| compound | space group | case | theory | remark | mean density of states in a window of roughly ±0.2 eV centred on E_F [states/eV per atom] |
|---|---|---|---|---|---|
| MoCoSi | P-62m | on the lattice of TiCoSi | HSE06 | doubtful: the average over energy may be far from the value at the Fermi level itself, and can even change the other way | 0.447 |